Computed values

SrTe₂(100) surface (I4/mcm, #140), 3.5 Å film / WC (remark: doubtful: it includes the strain energy of another functional's geometry) / γ_surf: 0.52 J/m^2